Relaxed structures from a DFT study of Cu substituting for Ru at the Σ5 (210)[001] symmetric tilt grain boundary in CsCl-type RuAl

They can include metastable forms and reference structures, such as a clean host or a free molecule. Learned potentials proposed many of the starting structures, and made any amorphous part.

A slab (Al102CuRu101, net moment 0.9 μB), relaxed in r2SCAN with the first 36 atoms held:
204
Lattice="8.9491 0 0 0 13.3405 0 0 0 34.93" pbc="T T F"
Al 1.495 3.651 14.6
Al 4.478 3.651 14.6
Al 7.461 3.651 14.6
Ru 0.003 8.196 14.879
Ru 2.986 8.196 14.879
Ru 5.969 8.196 14.879
Ru 0.003 1.522 14.97
Ru 2.986 1.522 14.97
Ru 5.969 1.522 14.97
Al 1.495 12.817 15.51
Al 4.478 12.817 15.51
Al 7.461 12.817 15.51
Ru 1.495 6.225 15.707
Ru 4.478 6.225 15.707
Ru 7.461 6.225 15.707
Ru 0.003 10.901 16.637
Ru 2.986 10.901 16.637
Ru 5.969 10.901 16.637
Al 1.495 8.833 16.731
Al 4.478 8.833 16.731
Al 7.461 8.833 16.731
Al 1.495 2.046 16.805
Al 4.478 2.046 16.805
Al 7.461 2.046 16.805
Ru 0.003 4.036 16.999
Ru 2.986 4.036 16.999
Ru 5.969 4.036 16.999
Al 1.495 5.83 18.106
Al 4.478 5.83 18.106
Al 7.461 5.83 18.106
Al 1.495 12.474 18.094
Al 4.478 12.474 18.094
Al 7.461 12.474 18.094
Ru 0.003 7.904 18.471
Ru 2.986 7.904 18.471
Ru 5.969 7.904 18.471
Al 1.494 0.699 6.54
Al 4.478 0.699 6.54
Al 7.461 0.699 6.54
Al 1.495 7.336 6.501
Al 4.478 7.336 6.501
Al 7.461 7.336 6.501
Ru 0.003 5.449 7.019
Ru 2.986 5.449 7.019
Ru 5.969 5.449 7.019
Ru 0.003 12.149 7.021
Ru 2.986 12.149 7.021
Ru 5.969 12.149 7.021
Al 1.495 3.527 7.738
Al 4.478 3.527 7.738
Al 7.461 3.527 7.738
Al 1.495 10.203 7.706
Al 4.478 10.203 7.706
Al 7.461 10.203 7.706
Ru 0.003 1.567 8.327
Ru 2.986 1.567 8.327
Ru 5.969 1.567 8.327
Ru 0.003 8.224 8.272
Ru 2.986 8.224 8.272
Ru 5.969 8.224 8.272
Al 1.495 6.177 9.001
Al 4.478 6.177 9.001
Al 7.461 6.177 9.001
Al 1.495 12.86 9.025
Al 4.478 12.86 9.025
Al 7.461 12.86 9.025
Ru 0.003 4.186 9.704
Ru 2.986 4.186 9.704
Ru 5.969 4.186 9.704
Ru 0.003 10.868 9.674
Ru 2.986 10.868 9.674
Ru 5.969 10.868 9.674
Al 1.495 8.878 10.322
Al 4.478 8.878 10.322
Al 7.461 8.878 10.322
Al 1.495 2.233 10.421
Al 4.478 2.233 10.421
Al 7.461 2.233 10.421
Ru 0.004 0.225 11
Ru 2.986 0.225 11
Ru 5.97 0.225 11
Ru 0.004 6.862 10.974
Ru 2.986 6.862 10.974
Ru 5.97 6.862 10.974
Al 1.495 4.878 11.65
Al 4.478 4.878 11.65
Al 7.461 4.878 11.65
Al 1.495 11.549 11.64
Al 4.478 11.549 11.64
Al 7.461 11.549 11.64
Ru 0.004 9.561 12.336
Ru 2.986 9.561 12.336
Ru 5.97 9.561 12.336
Ru 0.004 2.963 12.469
Ru 2.987 2.963 12.469
Ru 5.97 2.963 12.469
Al 1.495 7.555 12.891
Al 4.478 7.555 12.891
Al 7.461 7.555 12.891
Al 1.495 0.892 12.957
Al 4.478 0.892 12.957
Al 7.461 0.892 12.957
Ru 0.003 12.207 13.645
Ru 2.986 12.207 13.645
Ru 5.969 12.207 13.644
Ru 0.004 5.592 13.73
Ru 2.986 5.592 13.73
Ru 5.97 5.592 13.73
Al 1.495 10.282 14.361
Al 4.478 10.282 14.361
Al 7.461 10.282 14.361
Ru 0.003 1.188 18.533
Ru 2.986 1.188 18.533
Ru 5.97 1.188 18.534
Al 1.495 3.239 19.199
Al 4.478 3.239 19.2
Al 7.461 3.239 19.199
Al 1.495 9.866 19.25
Al 4.478 9.866 19.249
Al 7.46 9.866 19.248
Ru 0.003 5.191 19.945
Ru 2.986 5.19 19.945
Ru 5.97 5.189 19.944
Ru 0.004 11.815 19.918
Ru 2.986 11.815 19.918
Ru 5.97 11.816 19.918
Al 1.494 0.506 20.576
Al 4.478 0.506 20.577
Al 7.463 0.506 20.576
Al 1.492 7.211 20.562
Al 4.478 7.209 20.563
Al 7.463 7.211 20.561
Ru 0.003 2.504 21.192
Ru 2.986 2.506 21.193
Ru 5.97 2.506 21.192
Ru 0.002 9.176 21.222
Ru 2.987 9.17 21.223
Ru 5.97 9.171 21.223
Al 1.494 4.486 21.919
Al 4.478 4.489 21.917
Al 7.46 4.486 21.918
Al 1.491 11.145 21.949
Al 4.479 11.147 21.938
Al 7.465 11.145 21.95
Ru 0.002 6.515 22.574
Ru 2.984 6.517 22.572
Ru 5.972 6.516 22.571
Ru 0.004 13.147 22.566
Ru 2.983 13.148 22.563
Ru 5.973 13.148 22.562
Al 1.49 1.825 23.189
Al 4.48 1.825 23.185
Al 7.464 1.825 23.189
Al 1.496 8.504 23.21
Al 4.48 8.494 23.222
Al 7.458 8.502 23.216
Ru 0.002 3.817 23.894
Ru 2.989 3.819 23.892
Ru 5.967 3.821 23.894
Ru 2.992 10.455 23.932
Ru 5.965 10.456 23.934
Ru 0.004 10.454 23.965
Al 1.494 5.816 24.505
Al 4.479 5.83 24.508
Al 7.46 5.819 24.508
Al 1.492 12.467 24.571
Al 4.479 12.474 24.552
Al 7.465 12.466 24.571
Ru 0.003 1.118 25.186
Ru 2.988 1.125 25.172
Ru 5.971 1.124 25.175
Ru 0.009 7.795 25.329
Ru 2.972 7.795 25.35
Ru 5.977 7.792 25.357
Al 1.498 3.071 25.837
Al 4.483 3.082 25.842
Al 7.453 3.076 25.84
Al 4.479 9.848 25.92
Al 1.518 9.867 25.911
Al 7.442 9.858 25.912
Ru 0.006 5.125 26.507
Ru 2.978 5.144 26.497
Ru 5.979 5.162 26.51
Ru 3.003 11.905 26.632
Ru 5.96 11.9 26.634
Ru 0.004 11.88 26.719
Al 1.506 0.56 27.188
Al 4.481 0.564 27.182
Al 7.451 0.561 27.191
Ru 1.446 7.116 27.303
Ru 4.447 7.091 27.32
Ru 7.528 7.124 27.304
Ru 0.004 2.533 27.847
Ru 2.993 2.541 27.851
Ru 5.965 2.543 27.856
Ru 2.959 9.112 27.891
Ru 5.998 9.085 27.891
Cu 0.021 9.197 27.91
Al 1.502 4.45 28.386
Al 4.476 4.474 28.383
Al 7.46 4.453 28.389
Al 4.483 11.02 28.413
Al 1.571 11.075 28.42
Al 7.389 11.054 28.414

A slab (Al102CuRu101, net moment 3.8 μB), relaxed in r2SCAN with the first 36 atoms held:
204
Lattice="8.9491 0 0 0 13.3405 0 0 0 34.93" pbc="T T F"
Al 1.495 3.651 14.6
Al 4.478 3.651 14.6
Al 7.461 3.651 14.6
Ru 0.003 8.196 14.879
Ru 2.986 8.196 14.879
Ru 5.969 8.196 14.879
Ru 0.003 1.522 14.97
Ru 2.986 1.522 14.97
Ru 5.969 1.522 14.97
Al 1.495 12.817 15.51
Al 4.478 12.817 15.51
Al 7.461 12.817 15.51
Ru 1.495 6.225 15.707
Ru 4.478 6.225 15.707
Ru 7.461 6.225 15.707
Ru 0.003 10.901 16.637
Ru 2.986 10.901 16.637
Ru 5.969 10.901 16.637
Al 1.495 8.833 16.731
Al 4.478 8.833 16.731
Al 7.461 8.833 16.731
Al 1.495 2.046 16.805
Al 4.478 2.046 16.805
Al 7.461 2.046 16.805
Ru 0.003 4.036 16.999
Ru 2.986 4.036 16.999
Ru 5.969 4.036 16.999
Al 1.495 5.83 18.106
Al 4.478 5.83 18.106
Al 7.461 5.83 18.106
Al 1.495 12.474 18.094
Al 4.478 12.474 18.094
Al 7.461 12.474 18.094
Ru 0.003 7.904 18.471
Ru 2.986 7.904 18.471
Ru 5.969 7.904 18.471
Al 1.495 0.7 6.54
Al 4.478 0.7 6.54
Al 7.461 0.699 6.54
Al 1.495 7.336 6.501
Al 4.478 7.336 6.501
Al 7.461 7.336 6.501
Ru 0.003 5.449 7.019
Ru 2.986 5.449 7.019
Ru 5.969 5.449 7.019
Ru 0.003 12.149 7.021
Ru 2.986 12.149 7.021
Ru 5.969 12.149 7.021
Al 1.495 3.527 7.737
Al 4.478 3.527 7.737
Al 7.461 3.527 7.737
Al 1.495 10.204 7.706
Al 4.478 10.204 7.706
Al 7.461 10.204 7.706
Ru 0.003 1.567 8.327
Ru 2.986 1.567 8.327
Ru 5.969 1.567 8.327
Ru 0.003 8.225 8.272
Ru 2.986 8.225 8.272
Ru 5.969 8.225 8.272
Al 1.495 6.178 9.001
Al 4.478 6.178 9.001
Al 7.461 6.178 9.001
Al 1.495 12.86 9.025
Al 4.478 12.86 9.025
Al 7.461 12.86 9.025
Ru 0.003 4.186 9.703
Ru 2.986 4.186 9.703
Ru 5.969 4.186 9.704
Ru 0.003 10.868 9.675
Ru 2.986 10.868 9.675
Ru 5.969 10.868 9.674
Al 1.495 8.877 10.322
Al 4.478 8.878 10.322
Al 7.461 8.878 10.322
Al 1.495 2.233 10.421
Al 4.478 2.233 10.421
Al 7.461 2.233 10.421
Ru 0.004 0.225 11
Ru 2.986 0.225 11
Ru 5.97 0.225 11
Ru 0.004 6.862 10.974
Ru 2.987 6.862 10.974
Ru 5.97 6.862 10.974
Al 1.495 4.878 11.65
Al 4.478 4.878 11.65
Al 7.461 4.878 11.65
Al 1.495 11.549 11.64
Al 4.478 11.549 11.64
Al 7.461 11.549 11.64
Ru 0.004 9.561 12.336
Ru 2.986 9.561 12.336
Ru 5.97 9.561 12.336
Ru 0.004 2.963 12.469
Ru 2.987 2.963 12.469
Ru 5.97 2.963 12.469
Al 1.495 7.555 12.891
Al 4.478 7.555 12.891
Al 7.461 7.555 12.891
Al 1.495 0.892 12.957
Al 4.478 0.892 12.957
Al 7.461 0.892 12.957
Ru 0.003 12.207 13.644
Ru 2.986 12.207 13.644
Ru 5.969 12.207 13.645
Ru 0.004 5.592 13.729
Ru 2.986 5.592 13.729
Ru 5.97 5.592 13.73
Al 1.495 10.282 14.361
Al 4.478 10.282 14.361
Al 7.461 10.282 14.361
Ru 0.004 1.188 18.534
Ru 2.986 1.188 18.534
Ru 5.969 1.189 18.533
Al 1.495 3.239 19.199
Al 4.478 3.239 19.2
Al 7.461 3.239 19.2
Al 1.495 9.867 19.246
Al 4.484 9.864 19.251
Al 7.455 9.864 19.251
Ru 0.003 5.188 19.945
Ru 2.987 5.188 19.946
Ru 5.97 5.19 19.947
Ru 0.002 11.815 19.915
Ru 2.988 11.815 19.915
Ru 5.97 11.817 19.916
Al 1.495 0.507 20.577
Al 4.478 0.507 20.575
Al 7.461 0.507 20.575
Al 1.495 7.209 20.562
Al 4.48 7.208 20.566
Al 7.46 7.208 20.566
Ru 0.003 2.507 21.194
Ru 2.987 2.508 21.194
Ru 5.97 2.508 21.194
Ru 0 9.171 21.218
Ru 2.99 9.171 21.218
Ru 5.97 9.164 21.234
Al 1.495 4.485 21.924
Al 4.481 4.487 21.924
Al 7.458 4.487 21.924
Al 4.482 11.146 21.936
Al 7.457 11.146 21.936
Al 1.495 11.151 21.931
Ru 0.005 6.51 22.572
Ru 2.986 6.51 22.571
Ru 5.97 6.521 22.589
Ru 0.001 13.152 22.564
Ru 2.989 13.152 22.564
Ru 5.97 13.151 22.561
Al 1.495 1.826 23.189
Al 4.481 1.83 23.19
Al 7.458 1.829 23.19
Al 1.495 8.508 23.194
Al 4.455 8.494 23.235
Al 7.485 8.494 23.235
Ru 0.003 3.815 23.897
Ru 2.987 3.815 23.897
Ru 5.97 3.824 23.906
Ru 5.97 10.447 23.934
Ru 0.004 10.474 23.919
Ru 2.987 10.474 23.919
Al 1.496 5.82 24.517
Al 4.471 5.819 24.523
Al 7.469 5.819 24.523
Al 1.495 12.472 24.565
Al 4.491 12.468 24.564
Al 7.449 12.469 24.564
Ru 2.994 1.117 25.176
Ru 5.97 1.128 25.18
Ru 8.947 1.117 25.176
Ru 0.027 7.802 25.317
Ru 2.965 7.803 25.317
Ru 5.971 7.793 25.348
Al 1.496 3.057 25.846
Al 4.473 3.09 25.854
Al 7.467 3.089 25.854
Al 4.468 9.847 25.901
Al 7.474 9.847 25.901
Al 1.496 9.87 25.884
Ru 0.017 5.126 26.519
Ru 2.974 5.126 26.519
Ru 5.97 5.149 26.544
Ru 2.996 11.891 26.644
Ru 8.945 11.891 26.644
Ru 5.971 11.87 26.658
Al 1.496 0.534 27.17
Al 4.49 0.536 27.179
Al 7.451 0.537 27.179
Ru 4.396 7.109 27.256
Ru 7.545 7.109 27.256
Cu 1.496 7.022 27.389
Ru 0 2.484 27.863
Ru 2.992 2.483 27.863
Ru 5.971 2.511 27.86
Ru 0.035 9.101 27.869
Ru 2.957 9.102 27.87
Ru 5.97 9.059 27.879
Al 1.496 4.381 28.368
Al 4.463 4.415 28.386
Al 7.477 4.416 28.386
Al 4.472 10.991 28.406
Al 7.469 10.99 28.406
Al 1.496 11.056 28.406

A slab (Al102CuRu101, net moment 1.4 μB), relaxed in r2SCAN with the first 36 atoms held:
204
Lattice="8.9491 0 0 0 13.3405 0 0 0 34.93" pbc="T T F"
Al 1.495 3.651 14.6
Al 4.478 3.651 14.6
Al 7.461 3.651 14.6
Ru 0.003 8.196 14.879
Ru 2.986 8.196 14.879
Ru 5.969 8.196 14.879
Ru 0.003 1.522 14.97
Ru 2.986 1.522 14.97
Ru 5.969 1.522 14.97
Al 1.495 12.817 15.51
Al 4.478 12.817 15.51
Al 7.461 12.817 15.51
Ru 1.495 6.225 15.707
Ru 4.478 6.225 15.707
Ru 7.461 6.225 15.707
Ru 0.003 10.901 16.637
Ru 2.986 10.901 16.637
Ru 5.969 10.901 16.637
Al 1.495 8.833 16.731
Al 4.478 8.833 16.731
Al 7.461 8.833 16.731
Al 1.495 2.046 16.805
Al 4.478 2.046 16.805
Al 7.461 2.046 16.805
Ru 0.003 4.036 16.999
Ru 2.986 4.036 16.999
Ru 5.969 4.036 16.999
Al 1.495 5.83 18.106
Al 4.478 5.83 18.106
Al 7.461 5.83 18.106
Al 1.495 12.474 18.094
Al 4.478 12.474 18.094
Al 7.461 12.474 18.094
Ru 0.003 7.904 18.471
Ru 2.986 7.904 18.471
Ru 5.969 7.904 18.471
Al 1.494 0.7 6.54
Al 4.478 0.7 6.54
Al 7.461 0.7 6.54
Al 1.495 7.336 6.501
Al 4.478 7.336 6.501
Al 7.461 7.336 6.501
Ru 0.003 5.449 7.019
Ru 2.986 5.449 7.019
Ru 5.969 5.449 7.019
Ru 0.003 12.149 7.021
Ru 2.986 12.149 7.021
Ru 5.969 12.149 7.021
Al 1.495 3.527 7.737
Al 4.478 3.527 7.737
Al 7.461 3.527 7.737
Al 1.495 10.204 7.706
Al 4.478 10.204 7.706
Al 7.461 10.204 7.706
Ru 0.003 1.567 8.327
Ru 2.986 1.567 8.327
Ru 5.969 1.567 8.327
Ru 0.003 8.225 8.272
Ru 2.986 8.225 8.272
Ru 5.969 8.225 8.272
Al 1.495 6.178 9.001
Al 4.478 6.178 9.001
Al 7.461 6.178 9.001
Al 1.495 12.86 9.025
Al 4.478 12.86 9.025
Al 7.461 12.86 9.025
Ru 0.003 4.186 9.703
Ru 2.986 4.186 9.703
Ru 5.969 4.186 9.703
Ru 0.003 10.868 9.674
Ru 2.986 10.868 9.674
Ru 5.969 10.868 9.674
Al 1.495 8.878 10.322
Al 4.478 8.878 10.322
Al 7.461 8.878 10.322
Al 1.495 2.233 10.421
Al 4.478 2.233 10.421
Al 7.461 2.233 10.421
Ru 0.004 0.225 11
Ru 2.986 0.225 11
Ru 5.97 0.225 11
Ru 0.004 6.863 10.974
Ru 2.987 6.863 10.974
Ru 5.97 6.863 10.974
Al 1.495 4.878 11.649
Al 4.478 4.878 11.65
Al 7.461 4.878 11.649
Al 1.495 11.549 11.64
Al 4.478 11.549 11.64
Al 7.461 11.549 11.64
Ru 0.004 9.561 12.336
Ru 2.987 9.561 12.336
Ru 5.97 9.561 12.336
Ru 0.004 2.964 12.469
Ru 2.987 2.964 12.469
Ru 5.97 2.964 12.468
Al 1.495 7.555 12.891
Al 4.478 7.555 12.891
Al 7.461 7.555 12.891
Al 1.495 0.893 12.957
Al 4.478 0.893 12.957
Al 7.461 0.893 12.957
Ru 0.003 12.207 13.645
Ru 2.986 12.207 13.644
Ru 5.969 12.207 13.644
Ru 0.004 5.592 13.729
Ru 2.986 5.592 13.73
Ru 5.97 5.592 13.73
Al 1.495 10.282 14.361
Al 4.478 10.282 14.361
Al 7.461 10.282 14.361
Ru 0.003 1.19 18.538
Ru 2.986 1.187 18.534
Ru 5.97 1.187 18.534
Al 1.496 3.239 19.199
Al 4.478 3.238 19.2
Al 7.46 3.239 19.199
Al 1.497 9.864 19.253
Al 4.478 9.865 19.252
Al 7.459 9.864 19.253
Ru 0.004 5.188 19.942
Ru 2.987 5.189 19.943
Ru 5.969 5.189 19.943
Ru 0.004 11.813 19.918
Ru 2.987 11.814 19.92
Ru 5.969 11.814 19.919
Al 1.495 0.501 20.58
Al 4.478 0.502 20.58
Al 7.46 0.5 20.581
Al 1.493 7.211 20.559
Al 4.478 7.214 20.552
Al 7.463 7.21 20.559
Ru 0.003 2.501 21.189
Ru 2.985 2.502 21.191
Ru 5.971 2.502 21.191
Ru 0.003 9.17 21.223
Ru 2.989 9.169 21.229
Ru 5.968 9.169 21.23
Al 1.496 4.489 21.914
Al 4.478 4.479 21.915
Al 7.46 4.489 21.914
Al 1.494 11.144 21.946
Al 4.478 11.144 21.947
Al 7.462 11.144 21.946
Ru 0.003 6.52 22.574
Ru 2.994 6.518 22.559
Ru 5.963 6.517 22.559
Ru 0.003 13.144 22.568
Ru 2.988 13.145 22.572
Ru 5.968 13.145 22.572
Al 1.497 1.818 23.19
Al 4.479 1.827 23.188
Al 7.459 1.818 23.191
Al 1.499 8.496 23.218
Al 4.479 8.492 23.24
Al 7.455 8.495 23.222
Ru 0.003 3.823 23.89
Ru 2.983 3.82 23.891
Ru 5.975 3.822 23.894
Ru 0.003 10.448 23.94
Ru 2.985 10.449 23.943
Ru 5.971 10.45 23.943
Al 1.514 5.844 24.474
Al 4.48 5.834 24.496
Al 7.441 5.846 24.477
Al 1.494 12.462 24.575
Al 4.478 12.455 24.576
Al 7.462 12.462 24.575
Ru 0.003 1.118 25.188
Ru 2.995 1.111 25.182
Ru 5.963 1.111 25.183
Ru 0.006 7.783 25.353
Ru 2.976 7.783 25.372
Ru 5.975 7.782 25.379
Al 1.503 3.047 25.822
Al 4.483 3.069 25.842
Al 7.452 3.051 25.826
Al 4.478 9.845 25.922
Al 1.487 9.861 25.917
Al 7.468 9.856 25.918
Cu 0.007 5.052 26.336
Ru 2.977 5.114 26.464
Ru 5.982 5.128 26.478
Ru 0.003 11.894 26.665
Ru 2.993 11.895 26.671
Ru 5.966 11.893 26.672
Al 1.5 0.555 27.195
Al 4.48 0.578 27.213
Al 7.457 0.557 27.198
Ru 1.42 7.032 27.334
Ru 7.552 7.03 27.335
Ru 4.454 7.059 27.332
Ru 0.005 2.561 27.826
Ru 2.964 2.567 27.846
Ru 5.994 2.569 27.849
Ru 0.011 9.092 27.894
Ru 2.953 9.068 27.865
Ru 6.003 9.051 27.862
Al 1.439 4.527 28.342
Al 7.523 4.526 28.348
Al 4.476 4.48 28.366
Al 1.496 11.032 28.424
Al 4.482 10.983 28.412
Al 7.458 11.021 28.421
